Simulation summary

rhombohedral LiPd₂Al₄ (R3̄m), wavelength: 800, thickness: 10 by PBEsol => CIELAB b* -6, metric chroma (C*) 30, solar-weighted absorptance of a planar surface 28 %, light transmittance τ_v of a layer of thickness 10 nm under daylight illumination 58 %, width of the spectral range with hyperbolic behavior 0.00 eV, variation of reflectance R with polarisation at 800 nm 2 points
monoclinic Ca₄ZrN₃ (P2₁/m), wavelength: 633, thickness: 10 by r²SCAN => CIELAB b* -11, metric chroma (C*) 11, solar-weighted absorptance of a planar surface 68 %, light transmittance τ_v of a layer of thickness 10 nm under daylight illumination 64 %, width of the spectral range with hyperbolic behavior 1.03 eV, variation of reflectance R with polarisation at 633 nm 18 points
tetragonal Ti₄ON₄ (I4/m), wavelength: 555, thickness: 200 by PBEsol => CIELAB b* -8, metric chroma (C*) 8, solar-weighted absorptance of a planar surface 54 %, light transmittance τ_v of a layer of thickness 200 nm under daylight illumination 1 %, width of the spectral range with hyperbolic behavior 0.00 eV, variation of reflectance R with polarisation at 555 nm 13 points
orthorhombic MnPtGe (Pnma), wavelength: 633, thickness: 10 by r²SCAN => CIELAB b* 1, metric chroma (C*) 1, solar-weighted absorptance of a planar surface 43 %, light transmittance τ_v of a layer of thickness 10 nm under daylight illumination 20 %
cubic Li₂PtIn (F4̄3m), wavelength: 633, thickness: 10 by PBEsol => CIELAB b* 20, metric chroma (C*) 20, solar-weighted absorptance of a planar surface 23 %, light transmittance τ_v of a layer of thickness 10 nm under daylight illumination 52 %, width of the spectral range with hyperbolic behavior 0.00 eV, variation of reflectance R with polarisation at 633 nm 0 points
rhombohedral niobium(IV) sulfide (NbS₂) (R3̄m), wavelength: 633, thickness: 10 by r²SCAN => CIELAB b* 25, metric chroma (C*) 27, solar-weighted absorptance of a planar surface 55 %, light transmittance τ_v of a layer of thickness 10 nm under daylight illumination 68 %, width of the spectral range with hyperbolic behavior 0.31 eV, variation of reflectance R with polarisation at 633 nm 34 points
tetragonal TaNb₂N₄ (I4/mmm), wavelength: 633, thickness: 10 by PBEsol => CIELAB b* 13, metric chroma (C*) 15, solar-weighted absorptance of a planar surface 35 %, light transmittance τ_v of a layer of thickness 10 nm under daylight illumination 45 %, width of the spectral range with hyperbolic behavior 0.43 eV, variation of reflectance R with polarisation at 633 nm 10 points
trigonal NiVTeBr₂ (P3̄m1), wavelength: 555, thickness: 200 by r²SCAN => CIELAB b* 6, metric chroma (C*) 12, solar-weighted absorptance of a planar surface 71 %, light transmittance τ_v of a layer of thickness 200 nm under daylight illumination 4 %
Cu5HgSn2Te4Se4 (P-42m), wavelength: 633, thickness: 10 by r²SCAN => CIELAB b* 0.0, metric chroma (C*) 5, solar-weighted absorptance of a planar surface 68 %, light transmittance τ_v of a layer of thickness 10 nm under daylight illumination 49 %, width of the spectral range with hyperbolic behavior 0.00 eV, variation of reflectance R with polarisation at 633 nm 1 points
Zr3C2Cl2 (P-3m1), wavelength: 555, thickness: 200 by PBEsol => CIELAB b* -21, metric chroma (C*) 23, solar-weighted absorptance of a planar surface 57 %, light transmittance τ_v of a layer of thickness 200 nm under daylight illumination 5 %, width of the spectral range with hyperbolic behavior 0.35 eV, variation of reflectance R with polarisation at 555 nm 8 points
rhombohedral CaTi₃N₄ (R3̄m), wavelength: 555, thickness: 200 by PBEsol => CIELAB b* -15, metric chroma (C*) 16, solar-weighted absorptance of a planar surface 49 %, light transmittance τ_v of a layer of thickness 200 nm under daylight illumination 2 %, width of the spectral range with hyperbolic behavior 0.09 eV, variation of reflectance R with polarisation at 555 nm 4 points
Nb2Be17 (R-3m), wavelength: 633, thickness: 10 by PBEsol => CIELAB b* 4, metric chroma (C*) 4, solar-weighted absorptance of a planar surface 44 %, light transmittance τ_v of a layer of thickness 10 nm under daylight illumination 26 %, width of the spectral range with hyperbolic behavior 0.00 eV, variation of reflectance R with polarisation at 633 nm 2 points
NiPt2Al6 (P-3m1), wavelength: 532, thickness: 10 by PBEsol => CIELAB b* 27, metric chroma (C*) 28, solar-weighted absorptance of a planar surface 25 %, light transmittance τ_v of a layer of thickness 10 nm under daylight illumination 53 %, width of the spectral range with hyperbolic behavior 0.00 eV, variation of reflectance R with polarisation at 532 nm 5 points
rhombohedral Ta₂Zn₃Al₁₄Ge (R3̄m), wavelength: 633, thickness: 10 by PBEsol => CIELAB b* 2, metric chroma (C*) 2, solar-weighted absorptance of a planar surface 16 %, light transmittance τ_v of a layer of thickness 10 nm under daylight illumination 12 %, width of the spectral range with hyperbolic behavior 0.00 eV, variation of reflectance R with polarisation at 633 nm 3 points
triclinic K₆AlO₃ (P1̄), wavelength: 633, thickness: 10 by PBEsol => CIELAB b* 74, metric chroma (C*) 78, solar-weighted absorptance of a planar surface 46 %, light transmittance τ_v of a layer of thickness 10 nm under daylight illumination 95 %, width of the spectral range with hyperbolic behavior 0.00 eV, variation of reflectance R with polarisation at 633 nm 30 points
orthorhombic Pa₂Fe₃Co (Cmcm), wavelength: 633, thickness: 10 by r²SCAN => CIELAB b* 1, metric chroma (C*) 1, solar-weighted absorptance of a planar surface 37 %, light transmittance τ_v of a layer of thickness 10 nm under daylight illumination 12 %, width of the spectral range with hyperbolic behavior 0.00 eV, variation of reflectance R with polarisation at 633 nm 1 points